Calculated properties

aluminum nitride AlN (Fm3̄m), S substitutional on N, 1 in 16 | DFT-PBEsol | lattice constant a 4.132 Å | mean distance from the doped site to its 6 nearest neighbours 2.233 Å | change in volume per atom 6.303 %